DFT results

r²SCAN+rVV10 predicts that the B$_{As}$ defect in monoclinic As$_2$Se$_3$ (arsenic triselenide) [C2/m] (Wyckoff letter i, multiplicity 4, bonded to 6 Se, mean bond length 2.69 Å) has a nearest-neighbor B-Se distance (charge state 0) of 2.06 Å, a B displacement from the ideal lattice site, charge state 0 of 0.79 Å, a nearest-neighbor B-Se distance (charge state -2) of 2.05 Å and a B displacement from the ideal lattice site, charge state -2 of 0.79 Å.
HSE06 predicts that B on Se's site in wurtzite CdSe [P63mc] has a nearest-neighbor B-Se distance (charge state +3) of 1.98 Å, a B displacement from the ideal lattice site, charge state +3 of 2.85 Å, a nearest-neighbor B-Cd distance (charge state 0) of 2.41 Å, a B displacement from the ideal lattice site, charge state 0 of 0.02 Å, a nearest-neighbor B-Cd distance (charge state -1) of 2.27 Å and a B displacement from the ideal lattice site, charge state -1 of 0.04 Å.
DD-RSH-CAM predicts that the B$_{Se}$ defect in orthorhombic GeAsSe [Pnna] has a nearest-neighbor B-Se distance (charge state -3) of 2.10 Å and a B displacement from the ideal lattice site, charge state -3 of 0.80 Å.
DD-RSH-CAM predicts that the B$_{i}$ defect in α-germanium selenide (remark: this charge state isn't settled) has a nearest-neighbor B-Se distance (charge state +3) of 2.08 Å, a nearest-neighbor B-Se distance (charge state +1) of 2.04 Å and a nearest-neighbor B-Se distance (charge state 0) of 2.05 Å.